Simulation summary

At the PBE+D3(BJ) level, the neutral S_{Se} defect (site 1 of 2) in Pt3TeS3Se2 (No. 8) (supercell of 27 atoms) (remark: doubtful) shows a D(E) averaged from about 0.4 eV below to about 0.4 eV above E_F of 0.228 states/eV per atom.
At the DFT (LDA) level, a freestanding sheet of CaCdBr4 (No. 10) (1L nanosheet) shows a VBM depth below vacuum of 7.71 eV.
At the DFT-HSE06 level, the (11-20) BaAgBi surface (No. 194) (9.8 Å thick layer) shows a calculated energy band gap of 0.85 eV.
At the DFT-PBE level, Ni2GaAs (No. 31) shows an average volume per atom of 13.8 Å³/atom.
At the DFT (LDA) level, the (101) surface of MnSn2 (I4/mcm) (10.3 Å film) shows a magnetization M of 0.72 μ_B/atom.
According to DFT-r2SCAN, LiSi2N3 (No. 36) has a calculated minimum vertical band gap of 6.301 eV.
At the DFT (LDA) level, Tl4In4I3ClBr4 (No. 107) shows an average volume per atom of 30.2 Å³/atom.
According to DFT-PBE, ScInO3 (R3c) has an average electron effective mass of 0.40 m_e.
According to DFT-PBEsol, a freestanding sheet of Sc2Sb2Se2STe3 has a mean nearest-neighbour distance of 2.710 Å, a thickness excluding van der Waals radii of 6.894 Å, an a of 7.909 Å, a cell length b of 14.18 Å, an average nearest-neighbor distance around Se (CN = 3) of 2.726 Å and an average nearest-neighbor distance around S (CN = 3) of 2.600 Å.
According to DFT-PBEsol, the neutral V_{Sn} defect (site 1 of 2) in a sheet of Sn3PbO4 (supercell of 32 atoms) has a thickness excluding van der Waals radii of 2.843 Å, a mean outward displacement of first-shell atoms from the defect site of 0.344 Å and a maximum host-atom displacement of 0.365 Å.
At the HSE06@PBE level, Mg2HgZnSe4 (No. 8) shows a calculated minimum vertical band gap of 1.917 eV.
According to HSE06@PBE, the (010) surface of Pb2SnS3 (P21/m) (8.4 Å film) has a calculated minimum vertical band gap of 2.033 eV.
According to rev-vdW-DF2, the Nb_{Ti} defect (next to 6 Se) in TiSeTe (No. 187) (x_Nb = 25%) has an a of 3.572 Å, a cell parameter along the c axis of 13.22 Å, a ⟨d_NN⟩ (dopant site, 6-fold coordination) of 2.634 Å and a relative change in volume per atom of -0.179 %.
At the DFT-PBE level, the (001) surface of PdNiGe (P4/nmm) (18.9 Å film) shows a D(E) averaged from about 0.2 eV below to about 0.2 eV above E_F of 0.183 states/eV per atom.
According to DFT-PBEsol, the (11-20) GaAlNP surface (No. 156) (5.2 Å thick layer) has a surface formation energy of 0.75 J m-2.
According to MACE-MPA-0+D3(BJ) (machine-learned potential), GaAlAs2 (Pmn21) has a formation energy per atom of -0.37 eV per atom.